DFT results

With r2SCAN on HSE06 geometries, we obtain for the Al_Zr–H_i complex in monoclinic zirconium(IV) oxide (charge -1, spin 1/2, about C1 symmetry, nucleus: Zr with 7 O at 2.07 to 2.32 Å, 3.32 Å from the atom with the most spin) (remark: not checked against measurements; this charge is never the stable one) a quadrupole coupling eQVzz/h of ⁹¹Zr of -24.6 MHz.